{"compound": "reaction HCOOH* → HCOO* + H* on Ru(101̄5) precovered with 1.2 DMPD per nm²", "system": "1.69 nm² cell, dmpd: 2,4-dimethylpentadienyl", "method": "harmonic transition-state theory on RPBE//rev-vdW-DF2", "log10 k_f(200 °C) in s⁻¹": 13.0, "log10 k_f(300 °C) in s⁻¹": 13.1, "log10 k_f(400 °C) in s⁻¹": 13.1, "log10 of the site-normalized backward rate constant in s⁻¹ at unit coverages, 300 °C": -0.1}
{"compound": "reaction SiI* + H* → HI* + Si* on Si-terminated TaSi2(10-12) precovered with 7.9 Si per nm²", "system": "1.53 nm² cell", "method": "harmonic transition-state theory on rev-vdW-DF2", "remark": "this method missed its lab check on clean surfaces' barriers; the surface itself rearranges", "log10 of the forward rate constant in site⁻¹ s⁻¹ at 200 °C and unit coverages": 3.4, "log10 of the forward rate constant in site⁻¹ s⁻¹ at 300 °C and unit coverages": 5.2, "log10 of the forward rate constant in site⁻¹ s⁻¹ at 400 °C and unit coverages": 6.5}
{"compound": "the reaction cyclo[C(CHC)CHCHCHCH]* → cyclo[C(CHC)CCHCHCH]* + H* on Al-terminated Ni2Al3(10-11)", "method": "harmonic transition-state theory on rev-vdW-DF2", "remark": "this method missed its lab check on barriers", "log10 k_f(200 °C) in s⁻¹": 0.0, "log10 k_f(300 °C) in s⁻¹": 2.4, "log10 k_f(400 °C) in s⁻¹": 4.0, "log10 of the site-normalized backward rate constant in s⁻¹ at unit coverages, 300 °C": 3.2}
{"compound": "the reaction O2* → 2 O* on Rh(211) precovered with 5.6 Cl per nm²", "system": "1.07 nm² cell", "method": "harmonic transition-state theory on rev-vdW-DF2", "remark": "this method missed its lab check on clean surfaces' barriers; an adsorbed state may be short-lived; the saddle is mainly another motion than the bond's breaking", "log10 k_f(200 °C) in s⁻¹": 11.5, "log10 k_f(300 °C) in s⁻¹": 11.8, "log10 k_f(400 °C) in s⁻¹": 11.9}
{"compound": "reaction Zr(CH3)2Cp2* → Zr(CH2)(CH3)Cp2* + H* on Si-terminated ZrSi2(021) (axes c < a < b)", "method": "harmonic transition-state theory on optB88-vdW//rev-vdW-DF2", "remark": "the same calculation in rev-vdW-DF2 missed its lab check on barriers", "log10 k_f(200 °C) in s⁻¹": 6.8, "log10 k_f(300 °C) in s⁻¹": 7.8, "log10 k_f(400 °C) in s⁻¹": 8.5, "log10 of the site-normalized backward rate constant in s⁻¹ at unit coverages, 300 °C": -1.4, "log₁₀ of the surface reaction probability per collision from the gas phase at 300 °C": -0.4}
{"compound": "Ti(CH₃)₂* → Ti(CH₂)(CH₃)* + H* on Si/Ti-terminated Ti₅Si₃(0001)", "method": "harmonic transition-state theory on rev-vdW-DF2", "remark": "this method missed its lab check on barriers; the program warned about an electronic state", "log10 k_f(200 °C) in s⁻¹": 7.0, "log10 k_f(300 °C) in s⁻¹": 8.0, "log10 k_f(400 °C) in s⁻¹": 8.8, "log10 of the site-normalized backward rate constant in s⁻¹ at unit coverages, 300 °C": -0.4}
{"compound": "reaction Al(C2H5)(Cp)* → Al(C2H5)* + (Cp)* on Al/Ir-terminated IrAl(110)", "method": "harmonic transition-state theory on optB88-vdW//rev-vdW-DF2", "remark": "the same calculation in rev-vdW-DF2 missed its lab check on barriers; an adsorbate's ring lies on the surface, and has nearly left its metal; the barrier may be too low, as DFT didn't follow the whole path", "log10 k_f(200 °C) in s⁻¹": 0.7, "log10 k_f(300 °C) in s⁻¹": 3.0, "log10 k_f(400 °C) in s⁻¹": 4.5}
{"compound": "step HCOOH* → HCO* + OH* on the (111) surface of iridium precovered with 1.9 (Cp) per nm²", "system": "1.61 nm² cell", "method": "harmonic transition-state theory on optB88-vdW//rev-vdW-DF2", "remark": "the same calculation in rev-vdW-DF2 missed its lab check on clean surfaces' barriers; the layer has a lower arrangement that the search missed", "log10 k_f(200 °C) in s⁻¹": 8.8, "log10 k_f(300 °C) in s⁻¹": 9.3, "log10 k_f(400 °C) in s⁻¹": 9.7, "log10 of the site-normalized backward rate constant in s⁻¹ at unit coverages, 300 °C": 9.1}
{"compound": "AlH(CH₃)₂* → AlH(CH₃)* + CH₃* step on a mixed Al/Co-terminated CoAl(110) slab carrying 6.6 co-adsorbed CH₃ per nm² beforehand", "system": "0.91 nm² cell", "method": "harmonic transition-state theory on rev-vdW-DF2", "remark": "this method missed its lab check on clean surfaces' barriers; the layer rearranges into a higher form than its reference, and a lower one may exist; the saddle has no imaginary mode on a rigid slab", "log10 k_f(200 °C) in s⁻¹": -0.4, "log10 k_f(300 °C) in s⁻¹": 1.8, "log10 k_f(400 °C) in s⁻¹": 3.3, "log10 of the site-normalized backward rate constant in s⁻¹ at unit coverages, 300 °C": 3.7}
{"compound": "reaction N2* → 2 N* on Si-terminated NbSi2(10-12) precovered with 5.9 N per nm²", "system": "1.53 nm² cell", "method": "harmonic transition-state theory on rev-vdW-DF2", "remark": "this method missed its lab check on clean surfaces' barriers; the surface itself rearranges; the layer rearranges into a lower form than its reference; counts from the reactant's rearranged layer", "log10 k_f(200 °C) in s⁻¹": 5.0, "log10 k_f(300 °C) in s⁻¹": 6.4, "log10 k_f(400 °C) in s⁻¹": 7.4, "log10 of the site-normalized backward rate constant in s⁻¹ at unit coverages, 300 °C": -3.6}
{"compound": "the reaction Al(CH3)F2* → Al(CH3)F* + F* on Al-terminated NiAl(100)", "method": "harmonic transition-state theory on optB88-vdW//rev-vdW-DF2", "remark": "the same calculation in rev-vdW-DF2 missed its lab check on barriers", "log10 k_f(200 °C) in s⁻¹": 8.9, "log10 k_f(300 °C) in s⁻¹": 9.7, "log10 k_f(400 °C) in s⁻¹": 10.2, "log10 of the site-normalized backward rate constant in s⁻¹ at unit coverages, 300 °C": 9.8, "log₁₀ of the surface reaction probability per collision from the gas phase at 300 °C": 0.0}
{"compound": "the reaction Pt(cyclo[CCHCHCHCH])* → Pt* + cyclo[CCHCHCHCH]* on Pt(111)", "method": "harmonic transition-state theory on rev-vdW-DF2", "remark": "this method missed its lab check on barriers; an adsorbate's ring lies on the surface, and has nearly left its metal; the saddle has no imaginary mode on a rigid slab", "log10 k_f(200 °C) in s⁻¹": 3.0, "log10 k_f(300 °C) in s⁻¹": 4.8, "log10 k_f(400 °C) in s⁻¹": 6.0}
{"compound": "elementary step tmeda* → CH₃N(CH₃)CH₂CHN(CH₃)CH₃* + H* on the Co/Si-terminated (110) surface of CoSi₂", "system": "tmeda: tetramethylethylenediamine", "method": "harmonic transition-state theory on r2SCAN+rVV10//rev-vdW-DF2", "remark": "the same calculation in rev-vdW-DF2 missed its lab check on barriers", "log10 k_f(200 °C) in s⁻¹": 6.2, "log10 k_f(300 °C) in s⁻¹": 7.6, "log10 k_f(400 °C) in s⁻¹": 8.7, "log10 of the site-normalized backward rate constant in s⁻¹ at unit coverages, 300 °C": 2.3, "log₁₀ of the surface reaction probability per collision from the gas phase at 300 °C": 0.0}
{"compound": "forward step from cyclo[CH₂CH₂CH₂CH₂CH₂CH₂CHCH]* to cyclo[CH₂CH₂CH₂CHCH₂CH₂CHCH]* + H* on the Al/Cu-terminated (101) surface of θ-CuAl₂", "method": "harmonic transition-state theory on RPBE//rev-vdW-DF2", "remark": "the reactant is unbound in this method, so this means little", "log10 k_f(200 °C) in s⁻¹": -5.7, "log10 k_f(300 °C) in s⁻¹": -2.5, "log10 k_f(400 °C) in s⁻¹": -0.2}
{"compound": "the reaction RhCl3* → RhCl2* + Cl* on Si-terminated MnP-type RhSi(011) (axes b < a < c) precovered with 15.2 H per nm²", "system": "1.58 nm² cell", "method": "harmonic transition-state theory on optB88-vdW//rev-vdW-DF2", "remark": "the same calculation in rev-vdW-DF2 missed its lab check on clean surfaces' barriers; an adsorbed state may be short-lived; the saddle has no imaginary mode on a rigid slab; may be too fast, as any rise to the separated fragments isn't counted", "log10 k_f(200 °C) in s⁻¹": 4.2, "log10 k_f(300 °C) in s⁻¹": 5.6, "log10 k_f(400 °C) in s⁻¹": 6.6}
{"compound": "the reaction CH3C(CH2)CH2* → tmm* + H* on Al/Cu-terminated η2-CuAl(001) (axes b < c < a)", "system": "tmm: trimethylenemethane", "method": "harmonic transition-state theory on rev-vdW-DF2", "remark": "this method missed its lab check on barriers; the barrier may be too low, as DFT didn't follow the whole path", "log10 k_f(200 °C) in s⁻¹": 4.6, "log10 k_f(300 °C) in s⁻¹": 6.0, "log10 k_f(400 °C) in s⁻¹": 6.9, "log10 of the site-normalized backward rate constant in s⁻¹ at unit coverages, 300 °C": 3.3}